HfLaO₆Sb (0001) surface (P312) by band alignment (HSE06, as a correction to r2SCAN) (remark: about 1.8 eV more on a face of like energy) -> limiting barrier from cubic SiC by HSE06 at the most stable face -0.41 eV
Cd₃Te₄Zn (I4̄2m), Tl_Zn by the study of a defect (r2SCAN+rVV10, against HSE06's band edges, with one trapped carrier's self-interaction removed) -> defect's formation energy in mid-gap, under the growth that favours it 0.64 eV, defect's formation energy in mid-gap on its cheapest site, under the growth that favours it 0.64 eV
YNb3O9 (C2/c) by a search for hops corrected in HSE06 (with a learned potential, which alone relaxed some or all structures) (remark: here with no correction for the supercell's size) -> migration barrier for interstitial H in all three directions, by HSE06 0.707 eV
MoNi₁₅Si₂₄ (P3m1) by r2SCAN meta-GGA -> volume 13.1 Å³/atom
weberite-type La₃O₇Ta by HSE06 hybrid DFT -> calculated band gap 5.03 eV; vs experiment: band gap 4.6 eV (orthorhombic weberite)
NiAs-type PV by r2SCAN+rVV10 -> density 4.91 g/cm³, energy above competing phases -59 meV/atom, cohesive energy 5.17 eV/atom, states at Fermi level 0.38 per eV per atom; vs experiment: density 5 g/cm³ (hexagonal, theoretical density)
β-Gd₂Mo₃O₁₂ (P4̄2₁m) by r2SCAN, with HSE06's ε∞ -> static dielectric constant 8.4; vs experiment: Gd2Mo3O12 (Pba2): static permittivity 9.5 (298 K, constant strain (clamped), at 1 kHz)
Au₂Ca₃In₃ (P6̄2m) by r2SCAN meta-GGA -> formation energy -0.68 eV/atom